Computed values

rMS-RPBEl predicts that Ta3W2 (I4/mmm) has a volume of 16.9 Å³ per atom.
GGA-PBEsol gives triclinic NTi3Zr3 (P1) a volume of 17.5 Å³ per atom.